r2SCAN-L run on SnC9Si2 (P-4m2), +3.6% uniaxial strain along [110] (remark: doubtful: so small a gap may close between the k-points) finished: calculated band gap = 0.03 eV